Simulation summary

[r²SCAN] Zr2Ag3(110) (I4/mmm, #139), 7.1 Å film: ⟨dNN⟩ = 2.854 Å, geometric slab thickness excluding atomic radii = 4.730 Å, shortest interatomic distance d_min = 2.823 Å
[r²SCAN] MgTaIr2 (P4/mmm), (110) surface, 4.2 Å film: ⟨dNN⟩ = 2.657 Å, geometric slab thickness excluding atomic radii = 2.263 Å, shortest interatomic distance d_min = 2.589 Å
[r²SCAN] IrIn2O6(100) (Pnnm, #58), 10.0 Å film: ⟨dNN⟩ = 1.954 Å, geometric slab thickness excluding atomic radii = 9.392 Å, shortest interatomic distance d_min = 1.831 Å
[HSE06] Be2Zn3Se5(11-20) (R3m, #160), 7.7 Å film: ⟨dNN⟩ = 2.297 Å, geometric slab thickness excluding atomic radii = 6.509 Å, shortest interatomic distance d_min = 2.148 Å
[r²SCAN] SrMg2Ag(001) (Cmcm, #63), 16.9 Å film: ⟨dNN⟩ = 2.934 Å, geometric slab thickness excluding atomic radii = 15.68 Å, shortest interatomic distance d_min = 2.774 Å
[HSE06] Mg2SnSiAs4(100) (I-4, #82), 9.0 Å film: ⟨dNN⟩ = 2.473 Å, geometric slab thickness excluding atomic radii = 9.026 Å, shortest interatomic distance d_min = 2.348 Å
[PBEsol] Ti2FeIn, (110) film, about 8 Å thick (on the ordered crystal's own axes), with Cd for the outermost In: ⟨dNN⟩ = 2.530 Å, thickness excluding van der Waals radii = 6.338 Å, minimum distance d_min from a substitution site to any atom in the rest of the slab = 2.932 Å
[HSE06] Tl2HfSe3(010) (P21/m, #11), 4.0 Å film: ⟨dNN⟩ = 2.693 Å, geometric slab thickness excluding atomic radii = 3.026 Å, shortest interatomic distance d_min = 2.478 Å
[PBEsol] RhPd, (0001) film, about 9 Å thick ({0001} on the underlying hexagonal axes), with Au for the outermost Pd: ⟨dNN⟩ = 2.662 Å
[PBEsol] ReFeP, (010) film, about 8 Å thick, with Cr for the outermost Fe: ⟨dNN⟩ = 2.266 Å, thickness excluding van der Waals radii = 6.227 Å, minimum distance d_min from a substitution site to any atom in the rest of the slab = 2.374 Å
[HSE06] silver antimony sulfide (AgSbS2) (Pnma, #62), (100) slab, 6.2 Å film: ⟨dNN⟩ = 2.511 Å, geometric slab thickness excluding atomic radii = 4.807 Å, shortest interatomic distance d_min = 2.401 Å
[HSE06] LiCaGaN2(010) (P21/c, #14), 13.8 Å film: ⟨dNN⟩ = 2.049 Å, geometric slab thickness excluding atomic radii = 12.31 Å, shortest interatomic distance d_min = 1.823 Å